DFT results

Calculations on ordered Cu2Cd0.5Zn0.5O4 (space group #82) (temperature: 900, bands: hse06, carriers: electrons, doping: 19) with AMSET without the carriers' screening of phonons (r2SCAN's bands fitted to HSE06's, with spin-orbit coupling) yield a S (AMSET, n_e = 10¹⁹ cm⁻³, T = 900 K) of -520 uV/K, an AMSET power factor at 900 K and optimal electron doping of 7.7 μW/(cm K²), an n-type PF_max at 900 K (AMSET, best axis) of 8.2 μW/(cm K²), an AMSET n-type PF_best/PF_worst at 900 K and the optimal doping for the best axis of 1.1 and a maximum figure of merit zT under electron doping at 900 K using an assumed lattice thermal conductivity of 0.53.

With AMSET without the carriers' screening of phonons (r2SCAN's bands fitted to HSE06's, with spin-orbit coupling), we obtain for Ag3Au3Ge10P12 (space group R3m) (temperature: 900, bands: hse06, carriers: electrons, doping: 19) a S (AMSET, n_e = 10¹⁹ cm⁻³, T = 900 K) of -380 uV/K, an AMSET power factor at 900 K and optimal electron doping of 76.7 μW/(cm K²), an n-type PF_max at 900 K (AMSET, best axis) of 80.3 μW/(cm K²), an AMSET n-type PF_best/PF_worst at 900 K and the optimal doping for the best axis of 1.2 and a maximum figure of merit zT under electron doping at 900 K using an assumed lattice thermal conductivity of 2.83.

Calculations on Ag2PtO3 (space group Cm) (temperature: 900, bands: hse06, carriers: electrons, doping: 19) with AMSET without the carriers' screening of phonons (r2SCAN's bands fitted to HSE06's, with spin-orbit coupling) yield a S (AMSET, n_e = 10¹⁹ cm⁻³, T = 900 K) of -454 uV/K, an AMSET power factor at 900 K and optimal electron doping of 19.7 μW/(cm K²), an n-type PF_max at 900 K (AMSET, best axis) of 24.5 μW/(cm K²), an AMSET n-type PF_best/PF_worst at 900 K and the optimal doping for the best axis of 2.0 and a maximum figure of merit zT under electron doping at 900 K using an assumed lattice thermal conductivity of 1.04.

With AMSET without the carriers' screening of phonons (r2SCAN's bands fitted to HSE06's, with spin-orbit coupling), we obtain for ZnPdO2 (space group #131) (temperature: 900, bands: hse06, carriers: electrons, doping: 19) a S (AMSET, n_e = 10¹⁹ cm⁻³, T = 900 K) of -531 uV/K, an AMSET power factor at 900 K and optimal electron doping of 10.6 μW/(cm K²), an n-type PF_max at 900 K (AMSET, best axis) of 10.9 μW/(cm K²), an AMSET n-type PF_best/PF_worst at 900 K and the optimal doping for the best axis of 1.1 and a maximum figure of merit zT under electron doping at 900 K using an assumed lattice thermal conductivity of 0.71.

Calculations on LuCuZnAsP (space group #156) (temperature: 900, bands: hse06, carriers: electrons, doping: 19) with AMSET without the carriers' screening of phonons (r2SCAN's bands fitted to HSE06's, with spin-orbit coupling) yield a S (AMSET, n_e = 10¹⁹ cm⁻³, T = 900 K) of -293 uV/K, an AMSET power factor at 900 K and optimal electron doping of 70.5 μW/(cm K²), an n-type PF_max at 900 K (AMSET, best axis) of 101.3 μW/(cm K²), an AMSET n-type PF_best/PF_worst at 900 K and the optimal doping for the best axis of 8.3 and a maximum figure of merit zT under electron doping at 900 K using an assumed lattice thermal conductivity of 1.84.

With AMSET without the carriers' screening of phonons (r2SCAN's bands fitted to HSE06's, with spin-orbit coupling), we obtain for CsCu3O2 (space group P-3m1) (temperature: 900, bands: hse06, carriers: electrons, doping: 19) a S (AMSET, n_e = 10¹⁹ cm⁻³, T = 900 K) of -523 uV/K, an AMSET power factor at 900 K and optimal electron doping of 7.2 μW/(cm K²), an n-type PF_max at 900 K (AMSET, best axis) of 7.5 μW/(cm K²), an AMSET n-type PF_best/PF_worst at 900 K and the optimal doping for the best axis of 1.1 and a maximum figure of merit zT under electron doping at 900 K using an assumed lattice thermal conductivity of 0.49.

With AMSET without the carriers' screening of phonons (r2SCAN's bands fitted to HSE06's, with spin-orbit coupling), we obtain for TlCuHfS3 (space group #63) (temperature: 900, bands: hse06, carriers: electrons, doping: 19) a S (AMSET, n_e = 10¹⁹ cm⁻³, T = 900 K) of -582 uV/K, an AMSET power factor at 900 K and optimal electron doping of 17.5 μW/(cm K²), an n-type PF_max at 900 K (AMSET, best axis) of 47.6 μW/(cm K²), an AMSET n-type PF_best/PF_worst at 900 K and the optimal doping for the best axis of 56.1 and a maximum figure of merit zT under electron doping at 900 K using an assumed lattice thermal conductivity of 1.03.

With AMSET without the carriers' screening of phonons (r2SCAN's bands fitted to HSE06's, with spin-orbit coupling), we obtain for K4ZnGa12P10 (space group #217) (temperature: 900, bands: hse06, carriers: electrons, doping: 19) a S (AMSET, n_e = 10¹⁹ cm⁻³, T = 900 K) of -438 uV/K, an AMSET power factor at 900 K and optimal electron doping of 39.3 μW/(cm K²), an n-type PF_max at 900 K (AMSET, best axis) of 39.3 μW/(cm K²), an AMSET n-type PF_best/PF_worst at 900 K and the optimal doping for the best axis of 1.0 and a maximum figure of merit zT under electron doping at 900 K using an assumed lattice thermal conductivity of 1.64.